Simulation summary

Crystal, Symmetry, Method, Result
monoclinic Na3Cd2FeO6, C2/m, r2SCAN+U, Cd 4d PDOS per atom integrated over occupied states 9.9; VBM-referenced center of mass of the occupied Cd 4d partial DOS -6.57 eV; Fe 3d PDOS per atom integrated over occupied states 5.6; VBM-referenced center of mass of the occupied Fe 3d partial DOS -5.65 eV; O 2p PDOS per atom integrated over occupied states 5.1; VBM-referenced center of mass of the occupied O 2p partial DOS -2.11 eV
hexagonal Y8NiAl3, P63mc, r2SCAN, Y 4d PDOS per atom integrated over occupied states 2.1; centre of gravity of the occupied Y 4d states with respect to the Fermi energy -1.62 eV; Ni 3d PDOS per atom integrated over occupied states 8.8; centre of gravity of the occupied Ni 3d states with respect to the Fermi energy -2.20 eV; Al 3p PDOS per atom integrated over occupied states 2.5; centre of gravity of the occupied Al 3p states with respect to the Fermi energy -1.78 eV
monoclinic La6SbTe5, C2/m, r2SCAN+rVV10, La 5d PDOS per atom integrated over occupied states 2.2; La 4f PDOS per atom integrated over occupied states 0.2; centre of gravity of the occupied La 4f states with respect to the Fermi energy -1.98 eV; Sb 5s PDOS per atom integrated over occupied states 1.5; centre of gravity of the occupied Sb 5s states with respect to the Fermi energy -9.45 eV; Sb 5p PDOS per atom integrated over occupied states 3.7
monoclinic Sc6Si2SbSe3, C2/m, r2SCAN, Sc 3d PDOS per atom integrated over occupied states 1.8; centre of gravity of the occupied Sc 3d states with respect to the Fermi energy -2.68 eV; Si 3p PDOS per atom integrated over occupied states 3.4; centre of gravity of the occupied Si 3p states with respect to the Fermi energy -1.96 eV; Sb 5s PDOS per atom integrated over occupied states 1.6; centre of gravity of the occupied Sb 5s states with respect to the Fermi energy -9.91 eV
tetragonal ScIrAu2, P4/mmm, r2SCAN, Sc 3d PDOS per atom integrated over occupied states 1.9; centre of gravity of the occupied Sc 3d states with respect to the Fermi energy -3.33 eV; Ir 5d PDOS per atom integrated over occupied states 8.3; centre of gravity of the occupied Ir 5d states with respect to the Fermi energy -2.46 eV; Au 5d PDOS per atom integrated over occupied states 9.6; centre of gravity of the occupied Au 5d states with respect to the Fermi energy -5.33 eV
orthorhombic Hf2Zn3Ga3, Pmmm, r2SCAN, Hf 5d PDOS per atom integrated over occupied states 3.7; centre of gravity of the occupied Hf 5d states with respect to the Fermi energy -2.50 eV; Zn 3d PDOS per atom integrated over occupied states 9.9; centre of gravity of the occupied Zn 3d states with respect to the Fermi energy -7.65 eV; Ga 4s PDOS per atom integrated over occupied states 1.2; centre of gravity of the occupied Ga 4s states with respect to the Fermi energy -6.96 eV
pyrite-type manganese diselenide, Pa-3, r2SCAN, Mn 3d PDOS per atom integrated over occupied states 5.3; VBM-referenced center of mass of the occupied Mn 3d partial DOS -3.34 eV; Se 4p PDOS per atom integrated over occupied states 4.6; VBM-referenced center of mass of the occupied Se 4p partial DOS -3.78 eV
triclinic KI4, P1, r2SCAN+rVV10, K 3p PDOS per atom integrated over occupied states 6.0; centre of gravity of the occupied K 3p states with respect to the Fermi energy -13.49 eV; I 5p PDOS per atom integrated over occupied states 5.2; centre of gravity of the occupied I 5p states with respect to the Fermi energy -2.08 eV
orthorhombic Ti4MnGa3, Pmm2, r2SCAN, Ga 4p PDOS per atom integrated over occupied states 2.5; centre of gravity of the occupied Ga 4p states with respect to the Fermi energy -3.00 eV
rhombohedral Sc4PdCu2In, R-3m, r2SCAN, Sc 3d PDOS per atom integrated over occupied states 1.9; centre of gravity of the occupied Sc 3d states with respect to the Fermi energy -1.96 eV; Pd 4d PDOS per atom integrated over occupied states 9.3; centre of gravity of the occupied Pd 4d states with respect to the Fermi energy -3.85 eV; Cu 3d PDOS per atom integrated over occupied states 9.7; centre of gravity of the occupied Cu 3d states with respect to the Fermi energy -3.16 eV
monoclinic Cs2Sc2PaS6, C2/m, r2SCAN+rVV10, Cs 5p PDOS per atom integrated over occupied states 6.0; VBM-referenced center of mass of the occupied Cs 5p partial DOS -10.00 eV; Sc 3d PDOS per atom integrated over occupied states 1.6; Pa 6d PDOS per atom integrated over occupied states 2.4; Pa 5f PDOS per atom integrated over occupied states 1.8; VBM-referenced center of mass of the occupied Pa 5f partial DOS -1.41 eV
Zr6Co2N, P21/c, r2SCAN, Zr 4d PDOS per atom integrated over occupied states 3.0; centre of gravity of the occupied Zr 4d states with respect to the Fermi energy -1.90 eV; Co 3d PDOS per atom integrated over occupied states 7.9; centre of gravity of the occupied Co 3d states with respect to the Fermi energy -2.02 eV; N 2p PDOS per atom integrated over occupied states 4.1; centre of gravity of the occupied N 2p states with respect to the Fermi energy -4.83 eV